DFT results

Task: estimate the optB88-vdW//r2SCAN+rVV10 result for the reaction [C6H6N]* + HfCl4 → Cl* + [C6H6N]HfCl3 at a full inhibitor layer of aniline (bound by aniline + NH2* → C6H6N* + NH3; 3.8 per nm²) on aminated monoclinic HfO2(001), with 3.8 bridging NH2 and 3.8 bridging OH per nm² (1.06 nm² cell) (remark: not checked against measurements; the slab has a lower form).
Answer: ΔE, separated reactants → separated products 1.18 eV

Q: What does HSE06-D3(BJ)//r2SCAN+rVV10 give for the reaction C2H3O2* + HCl → AcOH + Cl* at a full inhibitor layer of acetic acid (bound by AcOH + OH* → C2H3O2* + H2O; 0.7 per nm²) on methylated amorphous SiO2 (a model of SiOCH), with 2.8 Si-CH3 and 1.4 OH per nm² (1.45 nm² cell) (remark: r2SCAN+rVV10 missed its lab check on layers' densities and losses; one patch of a glass that a learned potential made; the slab may have a lower form)?
A: The E(adsorbed products) − E(separated reactants) is -0.38 eV, the ΔE, separated reactants → separated products is 0.01 eV and the energy cost of desorbing the volatile by-product is 0.39 eV.

Task: estimate the r2SCAN+rVV10 result for the reaction Ru(tmm)(CO)3 → Ru(tmm)(CO)3* (between the inhibitors; Ru(tmm)(CO)3 = tricarbonyl(trimethylenemethane)ruthenium) at a full inhibitor layer of trimethoxy(propyl)silane (bound by Si(nPr)(OMe)3 → SiC6H15O3* + ½ H2; 1.4 per nm²) on bare Co(0001) (1.47 nm² cell) (remark: not checked against measurements).
Answer: E(adsorbed products) − E(separated reactants) -2.38 eV

Task: estimate the rev-vdW-DF2//r2SCAN+rVV10 result for the reaction WOCl4 → WOCl3* + Cl* at a full inhibitor layer of butanethiol (bound by BuSH → C4H9S* + ½ H2; 5.6 per nm²), less one molecule per cell, on TiN (100), bare (1.78 nm² cell) (remark: not checked against measurements; a product has no bond to the surface, and might desorb; other bonds change too; the inhibitors move aside, over an unknown barrier; the reference layer relaxed to a lower form).
Answer: E(adsorbed products) − E(separated reactants) -0.28 eV

Q: What does rev-vdW-DF2//r2SCAN+rVV10 give for the reaction Ru(tmm)(CO)3 → C7H5O3Ru* + H* (by C-H scission; Ru(tmm)(CO)3 = tricarbonyl(trimethylenemethane)ruthenium) at a full inhibitor layer of 1-octanethiol (bound by OctSH → C8H17S* + ½ H2; 5.7 per nm²), less one molecule per cell, on clean Ru(0001) (1.57 nm² cell) (remark: not checked against measurements; the inhibitors move aside, over an unknown barrier; the reference layer relaxed to a lower form)?
A: The E(adsorbed products) − E(separated reactants) is 0.57 eV.

Task: estimate the optB88-vdW//r2SCAN+rVV10 result for the reaction MoO2Br2 → MoO2Br2* (between the inhibitors) at a full inhibitor layer of butanethiol (bound by BuSH → C4H9S* + ½ H2; 6.1 per nm²), less one molecule per cell, on clean W(110) (1.48 nm² cell) (remark: not checked against measurements; other bonds change too; the inhibitors move aside, over an unknown barrier; the reference layer relaxed to a lower form).
Answer: E(adsorbed products) − E(separated reactants) -3.48 eV

Task: estimate the rev-vdW-DF2//r2SCAN+rVV10 result for the reaction Ru(EtCp)2 → C14H17Ru* + H* (by C-H scission; Ru(EtCp)2 = bis(ethylcyclopentadienyl)ruthenium) at a full inhibitor layer of butylphosphonic acid (bound by BuPO3H2 + OH* → PC4H10O3* + H2O; 3.4 per nm²) on a-MoO3 with 4.1 OH/nm² (Mo native oxide model) (1.46 nm² cell) (remark: not checked against measurements; one patch of a glass that a learned potential made).
Answer: E(adsorbed products) − E(separated reactants) 0.42 eV

Q: What does r2SCAN+rVV10 give for the reaction Co(CO)3(NO) → Co(CO)2(NO)* + CO* at a full inhibitor layer of butanethiol (bound by BuSH → C4H9S* + ½ H2; 6.1 per nm²), less one molecule per cell, on bare Cu(111) (1.48 nm² cell) (remark: not checked against measurements; the inhibitors move aside, over an unknown barrier)?
A: The E(adsorbed products) − E(separated reactants) is 0.36 eV.